Calculated properties

optB88-vdW//rev-vdW-DF2 gives CH3CH2I(ad) → CH2CH2I(ad) + H(ad) on EtCp/Mo(110) (EtCp precoverage 2.3 × 10¹⁴ cm⁻²) (surface cell area 1.75 nm²) (remark: the same calculation in rev-vdW-DF2 missed its lab check on clean surfaces' barriers; the path may rise further; only an estimate, as no saddle converged; a reactant or product has no intact minimum; further bonds break past the saddle) a transition-state energy relative to the adsorbed reactant of 0.32 eV. r2SCAN+rVV10//rev-vdW-DF2 predicts that the decomposition of CH3CH2OH* into CH2CH2OH* and H* over Rh(111) with MeCp preadsorbed at 1.9 × 10¹⁴ cm⁻² (surface cell area 1.57 nm²) (remark: the same calculation in rev-vdW-DF2 missed its lab check on clean surfaces' barriers; the slab's lower magnetic state isn't used) has a transition-state energy relative to the adsorbed reactant of 0.68 eV and a transition-state energy relative to the separately adsorbed products of 0.78 eV. RPBE//rev-vdW-DF2 predicts that the reaction Ru(dmpd)2* → Ru(dmpd)* + dmpd* on Ru(0001) precovered with 7.5 O per nm² (1.59 nm² cell, dmpd: 2,4-dimethylpentadienyl) (remark: the barrier may be far too high, as the path may not begin at the reactant's lowest pose; DFT didn't follow the whole path; the saddle is mainly another motion than the bond's breaking; the reactant is unbound in this method, so this means little) has a transition-state energy relative to the adsorbed reactant of 2.01 eV.